DFT-PBEsol predicts that the (100) surface plane of stannite copper cadmium germanium sulfide (8.2 Å thick layer) has an electron affinity of 4.96 eV.
PBEsol+D3(BJ) gives the (100) surface plane of SrCa4S5 (C2/m) (17.5 Å thick layer) an electron affinity of 3.02 eV.
SOGGA gives the (11-20) surface plane of Al5As2Sb3 (R3m) (8.4 Å thick layer) an electron affinity of 4.20 eV.
DFT-HSE06 predicts that the (010) surface plane of Ag2CdSiS3Te (Cm) (15.7 Å thick layer) has an electron affinity of 4.07 eV.
r2SCAN+SOC gives the (100) surface plane of KAgInCl6 (C2) (13.8 Å thick layer) an electron affinity of 6.72 eV.
DFT-PBEsol gives the (100) surface plane of RaAgPoF (P4/nmm) (9.4 Å thick layer) an electron affinity of 2.92 eV.
DFT-r2SCAN predicts that the (001) surface of ZrTiO4 (P21) (10.2 Å film) has an electron affinity of 1.21 eV.
DFT-r2SCAN gives the (100) surface plane of tetragonal barium peroxide (I4/mmm) (9.4 Å thick layer) an electron affinity of 1.55 eV.
DFT (LDA) gives the (010) surface plane of K2S2O5 (P21/m) (6.1 Å thick layer) an electron affinity of 2.23 eV.
HISS gives the (10-10) surface plane of NiAs-type barium monoxide (9.7 Å thick layer) an electron affinity of 0.58 eV. In experiments on BaO (Fm-3m), the electron affinity is 1.3 eV.
HISS+SOC gives the (100) surface plane of Sc2In3GaN6 (C2/m) (4.8 Å thick layer) an electron affinity of 3.95 eV.
HISS+SOC gives the (010) surface of Pb4SnS4Se (Imm2) (5.9 Å film) an electron affinity of 3.11 eV.
r2SCAN+D3(BJ) gives the (001) surface of Ba3GeO (Pnma) (7.4 Å film) an electron affinity of 1.54 eV.
DFT (LDA) predicts that the (11-20) surface plane of KYO2 (P63/mmc) (5.1 Å thick layer) has an electron affinity of 1.62 eV.
TASK gives the (11-20) surface plane of MgZn2P2 (P-3m1) (9.8 Å thick layer) an electron affinity of 2.94 eV.
HSE12 predicts that Cu substituting for Zn in a sheet of SnZnS2 (1 in 8) (remark: doubtful) has an electron affinity of 5.34 eV.
HSE03 predicts that the (11-20) surface plane of AgTlO2 (R-3m) (12.0 Å thick layer) has an electron affinity of 5.14 eV.
rMS-RPBEl predicts that the (10-11) surface plane of Hf2CN4 (P-3m1) (8.5 Å thick layer) has an electron affinity of 2.38 eV.
MS0 gives a 2D sheet of PoBiBr (P3m1) (1-layer-thick film) (remark: doubtful) an electron affinity of 3.91 eV.
TASK predicts that the (001) surface of CsZnI3 (C2/m) (12.3 Å film) has an electron affinity of 1.29 eV.
DFT-HSE06 predicts that the (010) surface plane of YTaN2O (Pmc21) (12.2 Å thick layer) has an electron affinity of 2.52 eV.
HSEsol predicts that a 2D sheet of Hf2VS4Se2 (C2/m) (1-layer-thick film) (remark: doubtful) has an electron affinity of 5.70 eV.
DFT-r2SCAN gives the (010) surface plane of PbSnSSe (Cm) (12.6 Å thick layer) an electron affinity of 3.39 eV.
DFT-HSE06 gives the (001) surface of AmI2 (P21/c) (11.4 Å film) an electron affinity of 2.24 eV.